Calculated properties

r²SCAN gives Co_Si at the Σ11 (113)[1-10] symmetric tilt grain boundary in CaF2-type CoSi2 (substituting on the most open Si site, one antisite atom per 0.94 nm²) (remark: not checked against measurements; the antisite atom relaxes over 1 Å off that site) a segregation energy from a substitutional site in bulk CoSi2 (negative if bound) of 0.23 eV.